Calculated properties

crystal; space group; system; theory; remark; formation energy (E_F = E_g/2) [eV]
ordered Sc2Se0.5S2.5; C2/m; S(Se) center, growth conditions giving the lowest defect formation energy; r²SCAN with HSE06 band edges; -; -0.04
AgIn2PSe2; I-4m2; C on P's site, in the growth that favours it most; r²SCAN+rVV10 with HSE06 band edges; -; 2.88
C2H8NNaO6P2; P-1; Vac(Na) center, in equilibrium with the competing phases the host would decompose into; r²SCAN+rVV10 with HSE06 band edges; further charges may be stable; 0.78
AgCuCdSiTe4; I-4; Cd(Ag) center, growth conditions giving the lowest defect formation energy; r²SCAN+rVV10 with HSE06 band edges; -; 0.55
Cu6Zn3As4S12; R3; Mg(Cu) center, 9b (0.04 0.59 0), allowed μ_i giving the lowest defect E_form; r²SCAN with HSE06 band edges; further charges may be stable; 1.10
Cu2MgO4; I41/a; N(O) center, in equilibrium with the competing phases the host would decompose into; r²SCAN with HSE06 band edges; -; 4.37
Ba4TiN4; P-1; C(N) center, Wyckoff position 2i (0.08, 0.64, 0.14), chemical potentials set by the decomposition products; r²SCAN with HSE06 band edges; -; 4.54
marcasite-type FeP2; -; Si(P) center, growth conditions giving the lowest defect formation energy; r²SCAN with HSE06 band edges; -; 1.01
Sr3GeO5; P4/ncc; interstitial Ge, in the growth that favours it most; r²SCAN with HSE06 band edges; further charges may be stable; 3.74
Ba2LaTaO6; P21/c; La vacancy, in the growth that favours it most; r²SCAN with HSE06 band edges; further charges may be stable; 0.16
CuAlS2; P-4m2; H(i) center, growth conditions giving the lowest defect formation energy; r²SCAN with HSE06 band edges; -; 1.83
K3NbSe4; Pnma; As(Se) center, Wyckoff position 4c at (0.48, 0.25, 0.08), growth conditions giving the defect its lowest formation energy; r²SCAN+rVV10 with HSE06 band edges; further charges may be stable; 1.11
YBiSe3; P21/m; Pb(Bi) center, growth conditions giving the lowest defect formation energy; r²SCAN+rVV10 with HSE06 band edges; -; 0.14
AgCu2PS4; Pmn21; Mg(Cu) center, growth conditions giving the lowest defect formation energy; r²SCAN with HSE06 band edges; further charges may be stable; 1.28
Ca5Ga2Sb6; Pbam; interstitial H, in the growth that favours it most; r²SCAN+rVV10 with HSE06 band edges; -; 1.25
ordered Mg0.25Cd0.75S; P-43m; S(i) center, growth conditions giving the lowest defect formation energy; r²SCAN+rVV10 with HSE06 band edges; -; 1.54